Calculated properties

rev-vdW-DF2 gives an ordered monolayer of the aminosilane C10H17NSi (O-H* + R-SiMe2(NMe2) → O-SiMe2R* + HNMe2, R = phenyl) on hydroxylated wurtzite ZnO(0001), with 5.6 bridging OH per nm² (areal density 2.22 nm⁻², 2-molecule supercell) (remark: this kind of calculation missed its lab check; the polar slab has an unscreened field) a monolayer thickness d between the uppermost atoms of the uncoated substrate and of the molecules, neglecting H of 4.8 Å.
HSE06 on r²SCAN geometries predicts that an O atom (bonded to 3 In and 1 Zn; 2.83 Å from the defect) at interstitial H (charge +1; as a hydroxyl; nearest metals Zn at 2.4 Å, In at 2.5 Å, In at 2.6 Å, In at 2.7 Å and In at 3.0 Å) in amorphous indium gallium zinc oxide with an atomic ratio of In:Ga:Zn = 5:1:6 (remark: such values missed their lab check; a learned potential made the glass; the structure isn't a minimum in HSE06) has a NQCC C_Q for ¹⁷O of -1.98 MHz.
HSE06 hybrid DFT predicts that a missing phosphorus atom neighboring hydrogen at an interstitial site (v(P)–Hᵢ) in InP (indium phosphide) (charge +1, spin 1/2, about Cs symmetry, nucleus: P with 4 In at 2.55 to 2.60 Å, 2.6 Å from the atom with the most spin) (remark: this charge is never the stable one; the isotropic part lacks core polarization) has a weakest principal phosphorus-31 hyperfine coupling of 82.6 MHz, a middle principal phosphorus-31 HFC value by magnitude of 84.7 MHz and a largest-magnitude principal value of the ³¹P hyperfine tensor of 123 MHz.
HSE06 on r²SCAN geometries gives an O atom (bonded to 3 In and 1 Ga at 1.94 to 2.30 Å) in amorphous indium gallium zinc oxide with an atomic ratio of In:Ga:Zn = 4:1:1 (no defects, quench #6) (remark: such values missed their lab check; a learned potential made the glass) a NQCC C_Q for ¹⁷O of -2.46 MHz.
binary-encounter-Bethe (BEB) theory on G0W0 levels//ωB97X-D3(BJ) gives gaseous CH2tBu (name: neopentyl radical) (remark: not checked against measurements) an electron kinetic energy at the ionisation cross-section peak (E_peak) of 72 eV.
r²SCAN+rVV10 predicts that the band of the Al-O stretch of OH bonded to two Al (the higher in wavenumber of 2 such; 3 modes per cell) at the reacting site after the step O-H* + Hf(MeCp)2Me(OMe) → O-Hf(MeCp)2(OMe)* + CH4 on α-Al₂O₃(0001) (hydroxylated, bridging OH: 15.3 nm⁻²) (1.4 nm² surface cell) (remark: the product may have lower forms) has a mean length of the bonds involved in the stretch of 1.791 Å, a longitudinal Cartesian force constant between the bonded atoms of 12.5 eV/Å² and a proportion of the band due to the named motion of 51 %.
HSE06 hybrid DFT gives a nitrogen dopant on an oxygen site neighboring a tin dopant on a hafnium site (NO–SnHf) in monoclinic hafnium oxide (charge 0, spin 1/2, on the O site with 3 Hf at a mean 2.08 Å, about C1 symmetry, nucleus: O with 4 Hf at 2.13 to 2.25 Å, 2.98 Å from the atom with the most spin) (remark: this charge is never the stable one) an isotropic part of the ¹⁷O hyperfine tensor of -4.65 MHz, a uniaxial hyperfine constant b of the oxygen-17 nucleus (A∥ = a + 2b) of -2.25 MHz, an oxygen-17 quadrupole coupling constant (QCC) of -0.69 MHz, a η_EFG of 0.30, a spin density integrated over the atom's Voronoi cell of 0.013 electrons and a Ns↑ − Ns↓ in the atom's PAW sphere of 0.001 electrons.
TASK on r²SCAN geometries predicts that ZnSe (F-43m) with Al replacing 1.56% of the Zn atoms (3.4×10²⁰ cm⁻³) (regularly spaced neutral dopants, constrained to the pristine r2SCAN cell, no SO coupling) (remark: not checked against measurements) has a Fermi level relative to the conduction band minimum in the rigid-band model of the undoped host with the same number of electrons of 0.766 eV and a density of states at the Fermi energy for a rigid-band model of the pristine host with equal electron density of 9.4e+20 per eV per cm³.